Simulation summary

In2Sn4Te (space group P-3m1), (0001) surface; r2SCAN; work function: 5.34 eV
W7Mo (space group R-3m), (13-41) surface; r2SCAN; work function: 4.27 eV
Rb2Zr6O6N3 (space group P63/mcm), (0001) surface; r2SCAN; work function: 2.14 eV
hexagonal RbGd2H2S2 (space group P63/mmc), (0001) facet; r2SCAN; work function: 1.82 eV